Simulation summary

| Compound | Space group | Theory | Remark | Result |
|---|---|---|---|---|
| ThFe2 intermetallic | P6_3/mmc | r²SCAN | the magnetic order is undecided | largest atomic magnetic moment 2.71 μ_B; μ_0M_s 0.96 T; abs(P(E_F)) 27 %; E(lowest non-FM order) − E(FM) 1 meV per magnetic atom |
| Na2CrMoO4 | P2/m | r²SCAN+U | - | largest atomic magnetic moment 2.47 μ_B; μ_0M_s 0.00 T; E(lowest non-FM order) − E(FM) -86 meV per magnetic atom |
| K3Ni2SbO6 | C2/m | r²SCAN+rVV10 | - | largest atomic magnetic moment 1.65 μ_B; μ_0M_s 0.00 T; E(lowest non-FM order) − E(FM) -2 meV per magnetic atom |
| copper hafnium oxide (Cu2HfO5) | P1 | r²SCAN | the magnetic order is undecided | largest atomic magnetic moment 0.60 μ_B; μ_0M_s 0.06 T; abs(P(E_F)) 3 % |
| MnThN3 | Pm-3m | r²SCAN | the magnetic order is undecided | largest atomic magnetic moment 2.12 μ_B; μ_0M_s 0.00 T; abs(P(E_F)) 0.00 %; E(lowest non-FM order) − E(FM) -139 meV per magnetic atom |
| AlTiNS2 | Pm | r²SCAN+rVV10 | the magnetic order is undecided | largest atomic magnetic moment 0.20 μ_B; μ_0M_s 0.00 T; abs(P(E_F)) 7 %; E(lowest non-FM order) − E(FM) 2 meV per magnetic atom |
| MnRuO3(SO4) | P-1 | HSE06+D3 | - | largest atomic magnetic moment 3.23 μ_B; μ_0M_s 0.40 T |
| MgZrCo4 intermetallic | F-43m | GGA-PBEsol | - | largest atomic magnetic moment 0.92 μ_B; μ_0M_s 0.48 T; abs(P(E_F)) 47 %; E(lowest non-FM order) − E(FM) 11 meV per magnetic atom |
| lanthanum nickel indium oxide (La2NiInO6) | Pmc2_1 | r²SCAN+U | the magnetic order is undecided | largest atomic magnetic moment 1.25 μ_B; μ_0M_s 0.09 T; abs(P(E_F)) 100 %; E(lowest non-FM order) − E(FM) 0.0 meV per magnetic atom |
| copper iron selenide (Cu3Fe3Se8) | R-3m | r²SCAN | the magnetic order is undecided | largest atomic magnetic moment 3.18 μ_B; μ_0M_s 0.12 T; abs(P(E_F)) 3 %; E(lowest non-FM order) − E(FM) -1.6 meV per magnetic atom |
| Y3VAl12C12 | P-3m1 | r²SCAN | - | largest atomic magnetic moment 1.48 μ_B; μ_0M_s 0.00 T; E(lowest non-FM order) − E(FM) -94 meV per magnetic atom |
| yttrium boride (Y3B) | I4/mmm | r²SCAN | the magnetic order is undecided | largest atomic magnetic moment 0.11 μ_B; μ_0M_s 0.04 T; abs(P(E_F)) 31 % |
| Ti2VCoZnSi | P4/nmm | r²SCAN | - | largest atomic magnetic moment 1.98 μ_B; μ_0M_s 0.13 T; abs(P(E_F)) 37 % |
| Sc2Fe2CoRu intermetallic | C2/m | r²SCAN | - | largest atomic magnetic moment 2.79 μ_B; μ_0M_s 0.81 T; abs(P(E_F)) 22 %; E(lowest non-FM order) − E(FM) 108 meV per magnetic atom |
| Nb10V14GaSn7H2 | Cmmm | r²SCAN | - | largest atomic magnetic moment 1.68 μ_B; μ_0M_s 0.00 T; abs(P(E_F)) 0.00 % |
| LiV4OF15 | Amm2 | r²SCAN+U+rVV10 | - | largest atomic magnetic moment 0.76 μ_B; μ_0M_s 0.00 T; E(lowest non-FM order) − E(FM) -47 meV per magnetic atom |
| Ta3Nb2Fe7 intermetallic | P-3m1 | r²SCAN | - | largest atomic magnetic moment 2.43 μ_B; μ_0M_s 0.00 T; abs(P(E_F)) 0.00 %; E(lowest non-FM order) − E(FM) -27 meV per magnetic atom |
| RuSiO4 | C2 | r²SCAN | the magnetic order is undecided | largest atomic magnetic moment 0.98 μ_B; μ_0M_s 0.03 T; abs(P(E_F)) 8 % |
| gold uranium telluride (Au2UTe6) | C2/m | r²SCAN+rVV10 | the magnetic order is undecided | largest atomic magnetic moment 2.24 μ_B; μ_0M_s 0.00 T; abs(P(E_F)) 0.00 %; E(lowest non-FM order) − E(FM) 0.0 meV per magnetic atom |
| MnFe5 | P63mc | r²SCAN | - | largest atomic magnetic moment 3.63 μ_B; μ_0M_s 2.53 T; abs(P(E_F)) 29 %; E(lowest non-FM order) − E(FM) 41 meV per magnetic atom |
| KAgFe2S4 | Pc | r²SCAN | - | largest atomic magnetic moment 3.37 μ_B; μ_0M_s 0.00 T; E(lowest non-FM order) − E(FM) -516 meV per magnetic atom |
| W4B6O15 | R3 | r²SCAN+U | - | largest atomic magnetic moment 1.36 μ_B; μ_0M_s 0.00 T; E(lowest non-FM order) − E(FM) -343 meV per magnetic atom |
| tantalum iron germanide (Ta2Fe3Ge) | P6_3/mmc | r²SCAN | - | largest atomic magnetic moment 2.28 μ_B; μ_0M_s 0.00 T; abs(P(E_F)) 0.00 %; E(lowest non-FM order) − E(FM) -17 meV per magnetic atom |
| vanadium zinc silicide (V4ZnSi3) | P-6c2 | r²SCAN | - | largest atomic magnetic moment 1.05 μ_B; μ_0M_s 0.37 T; abs(P(E_F)) 12 %; E(lowest non-FM order) − E(FM) 4 meV per magnetic atom |
| lanthanum nickel aluminum selenide (La3NiAlSe7) | P6_3 | r²SCAN | - | largest atomic magnetic moment 1.36 μ_B; μ_0M_s 0.00 T; E(lowest non-FM order) − E(FM) -21 meV per magnetic atom |
| thorium manganese carbide (ThMn4C4) | I4/m | r²SCAN | - | largest atomic magnetic moment 2.42 μ_B; μ_0M_s 1.11 T; abs(P(E_F)) 16 %; E(lowest non-FM order) − E(FM) 8 meV per magnetic atom |
| nickel molybdenum oxide (Ni2MoO5) | P-1 | r²SCAN+U | - | largest atomic magnetic moment 1.68 μ_B; μ_0M_s 0.00 T; E(lowest non-FM order) − E(FM) -7 meV per magnetic atom |
| LaTi4Pd2 intermetallic | P-3m1 | r²SCAN | - | largest atomic magnetic moment 0.53 μ_B; μ_0M_s 0.00 T; abs(P(E_F)) 0.00 %; E(lowest non-FM order) − E(FM) -14 meV per magnetic atom |
| calcium iron ruthenium silicide (Ca2Fe3RuSi4) | P1 | r²SCAN | - | largest atomic magnetic moment 2.43 μ_B; μ_0M_s 0.00 T; abs(P(E_F)) 0.00 % |
| scandium titanium palladium antimonide (Sc3TiPd4Sb4) | P-43m | r²SCAN+rVV10 | the magnetic order is undecided | largest atomic magnetic moment 0.75 μ_B; μ_0M_s 0.00 T; abs(P(E_F)) 0.00 %; E(lowest non-FM order) − E(FM) -2 meV per magnetic atom |
| NiPd4Au6 intermetallic | C2/m | r²SCAN | - | largest atomic magnetic moment 1.00 μ_B; μ_0M_s 0.00 T; abs(P(E_F)) 0.00 %; E(lowest non-FM order) − E(FM) -8.4 meV per magnetic atom |
| Mn2Si3O8 | P-4 | r²SCAN+U | - | largest atomic magnetic moment 4.06 μ_B; μ_0M_s 0.00 T; E(lowest non-FM order) − E(FM) -140 meV per magnetic atom |